a (10-13)-plane grain boundary in elemental Ru was studied in LDA (SIESTA, unrelaxed, basis: double-ζ polarised, mesh ang: 28, transmission mesh ang: 130), where its area-specific resistance (ASR) equals 0.3081 fΩ m². a Σ3 (110) twist grain boundary in Mo with substitutional S at the tight site was studied in LDA (CP2K, on a learned potential's structure, mesh ang: 38, transmission mesh ang: 200), where its area-specific resistance (ASR) equals 1.000 fΩ m². a Σ11(113) grain boundary in Cu with S in hole 2 and its tight atom taken out, in a 2-fold cell was studied in LDA (SIESTA, on a learned potential's structure, single-ζ), where its area-specific resistance (ASR) equals 0.7249 fΩ m². the Σ17(410) CSL boundary of Rh was studied in LDA (SIESTA, unrelaxed, basis: double-ζ polarised, transmission mesh ang: 130), where its area-specific resistance (ASR) equals 0.415 fΩ m². a Σ11(113) grain boundary in Cu with C at interstitial site 1 (4-fold supercell) was studied in LDA (SIESTA, unrelaxed, minimal basis), where its area-specific resistance (ASR) equals 0.3719 fΩ m². the Rh Σ3(111) GB with interstitial Si at site 1 was studied in r2SCAN (our DFT code, on a learned potential's structure), where its area-specific resistance (ASR) equals 1.214 fΩ m². the Σ5(310) tilt GB of Mo was studied in r2SCAN (our DFT code, on a learned potential's structure), where its area-specific resistance (ASR) equals 0.6413 fΩ m². Mo Σ7(123) GB + O_i (site 1) was studied in LDA (SIESTA, unrelaxed, basis: double-ζ polarised, transmission mesh ang: 130), where its area-specific resistance (ASR) equals 0.8426 fΩ m². a (11-23) boundary between ruthenium grains with interstitial sulfur impurities in cavities 2 and 3 was studied in r2SCAN (our DFT code, on a learned potential's structure), where its area-specific resistance (ASR) equals 0.8156 fΩ m². a Σ5(310) grain boundary in W with Si in hole 1 was studied in r2SCAN (our DFT code, on a learned potential's structure), where its area-specific resistance (ASR) equals 1.559 fΩ m². a Σ27(115) grain boundary in Cu was studied in r2SCAN (CP2K, on a learned potential's structure), where its area-specific resistance (ASR) equals 0.07878 fΩ m².